Simulation summary

crystal, case, theory, remark, result
amorphous In-Ga-Zn oxide (In:Ga:Zn = 1:1:2), "O atom (of a hydroxyl; neighbours Zn at 1.97 Å (which has 4 O), Zn at 2.00 Å (4 O), Zn at 2.38 Å (4 O); H at 0.982 Å; 0.98 Å from the defect) at interstitial H (charge +1; as a hydroxyl; nearest metals Zn at 2.3 Å, Zn at 2.4 Å, Ga at 2.8 Å, Zn at 3.1 Å and Ga at 3.2 Å)", LAK on r²SCAN geometries, such values missed their lab check; a learned potential made the glass, ¹⁷O quadrupole coupling C_Q (eQV_zz/h) 5.42 MHz; electric field gradient asymmetry parameter 0.75
isolated Pd atom adsorbed on the basal plane of single-layer 1T-HfS2, -, GGA-PBEsol, the same calculation in r2SCAN+rVV10 missed its lab check on metal adatoms, adatom binding energy relative to the free atom (negative = bound) -4.042 eV